Ca_{K} in tetragonal potassium metaniobate (KNbO3) in P4mm, tetragonal (on 1 of 8 sublattice sites) was studied in r²SCAN (remark: doubtful), where its substitution energy equals -2.0 eV.